Simulation summary

gaseous SiCpMe, name: (cyclopentadienyl)(methyl)silicon by ωB97M-V//ωB97X-D3(BJ) → Si 3p AO contribution to the excess-electron MO (rearranged anion) 90 %, C 2p AO contribution to the excess-electron MO (rearranged anion) 4 %, H 1s AO contribution to the excess-electron MO (rearranged anion) 4 %, RMS radius of the excess-electron orbital in the rearranged anion 2.1 Å